Computed values

Compound & System & Method & Remark & Initial-state Zr 3d core-level binding energy shift relative to the pristine crystal for an atom 2.8 Å from the defect center [eV] & Initial-state Zr 3d core-level binding energy shift relative to the pristine crystal for an atom 3.2 Å from the defect center [eV] & Initial-state Zr 3d core-level binding energy shift relative to the pristine crystal for an atom 5.3 Å from the defect center [eV] \\
\hline
monoclinic zirconia & fluorine-hafnium pair ($\mathrm{F_{O}}$–$\mathrm{Hf_{Zr}}$), q = +1, 3-fold coordinated O site, host O–Zr bond lengths 2.05–2.16 Å & DFT-r2SCAN & such values missed their lab check, which had only other elements & 0.35 & 0.45 & 0.22 \\